compound & case & method & remark & result \\
\hline
In-Ga-Zn oxide (amorphous, 4:2:3 metal atomic ratio) & Zn atom (bonded to 3 O and 1 H; to 4 O without the defect; 1.78 Å from the defect) at an O vacancy holding one H (charge -1; as H on metal; the missing O was bonded to 2 In and 2 Zn; nearest metals Zn at 1.8 Å, Zn at 1.9 Å, In at 2.1 Å, In at 2.5 Å and Zn at 3.6 Å) & r2SCAN & such values missed their lab check; a learned potential made the glass; it may ionize in a larger cell; metals trap two of the electrons, and in HSE06 such forms are almost never as stable as charge +1 & ⁶⁷Zn NMR quadrupolar coupling parameter C_Q 21.6 MHz; asymmetry parameter η of the electric field gradient tensor 0.80 \\
InGaZnO$_4$ in a low-density amorphous state at 4.75 g/cm³ & Zn atom (bonded to 4 O at 1.94 to 2.00 Å), non-defective cell, melt-quench realization 6 & LAK on r2SCAN geometries & such values missed their lab check; a learned potential made the glass & ⁶⁷Zn NMR quadrupolar coupling parameter C_Q 10.2 MHz \\
amorphous In-Zn oxide (In:Zn = 2:1) & Zn atom (bonded to 4 O at 1.91 to 2.07 Å), defect-free, quenched sample 2 & HSE06 on r2SCAN geometries & such values missed their lab check; a learned potential made the glass; the sign means little, as η is near 1 & ⁶⁷Zn NMR quadrupolar coupling parameter C_Q -28.2 MHz \\
In-Ga-Zn oxide (amorphous, 2:2:1 metal atomic ratio) & Zn atom (bonded to 4 O at 1.89 to 2.06 Å), non-defective cell, melt-quench realization 5 & r2SCAN & such values missed their lab check; a learned potential made the glass; the sign means little, as η is near 1 & ⁶⁷Zn NMR quadrupolar coupling parameter C_Q -22.6 MHz; asymmetry parameter η of the electric field gradient tensor 0.94 \\
In-Ga-Zn oxide (amorphous, 1:1:4 metal atomic ratio) & Zn atom (bonded to 5 O; 2.88 Å from the defect) at interstitial H (charge +1; as a hydroxyl; nearest metals Zn at 2.5 Å, In at 2.6 Å, Ga at 2.7 Å, In at 2.8 Å and Zn at 2.9 Å) & LAK on r2SCAN geometries & such values missed their lab check; a learned potential made the glass & ⁶⁷Zn NMR quadrupolar coupling parameter C_Q 12.3 MHz \\
non-crystalline Ga-Zn oxide of metal composition Ga:Zn = 1:5 & Zn atom (bonded to 5 O at 1.93 to 2.34 Å), non-defective cell, melt-quench realization 2 & r2SCAN with semicore states & such values missed their lab check; a learned potential made the glass & ⁶⁷Zn NMR quadrupolar coupling parameter C_Q -31.6 MHz \\
non-crystalline In-Zn oxide of metal composition In:Zn = 1:3 & Zn atom (bonded to 4 O; 3.06 Å from the defect) at an O vacancy holding two H (charge +2; as one H on metal and a hydroxyl; the missing O was bonded to 2 In and 2 Zn; nearest metals Zn at 1.8 Å, Zn at 2.3 Å, In at 2.5 Å, In at 2.6 Å and Zn at 2.8 Å) & r2SCAN & such values missed their lab check; a learned potential made the glass & ⁶⁷Zn NMR quadrupolar coupling parameter C_Q 26.8 MHz; asymmetry parameter η of the electric field gradient tensor 0.61 \\
In-Ga-Zn oxide (amorphous, 1:3:2 metal atomic ratio) & Zn atom (bonded to 4 O; 3.44 Å from the defect) at an O vacancy holding one H (charge +1; as H on metal; the missing O was bonded to 3 Ga and 1 Zn; nearest metals Ga at 1.8 Å, Ga at 2.2 Å, Ga at 2.3 Å, Zn at 2.3 Å and Ga at 2.9 Å) & HSE06 on r2SCAN geometries & such values missed their lab check; a learned potential made the glass & ⁶⁷Zn NMR quadrupolar coupling parameter C_Q 43.2 MHz \\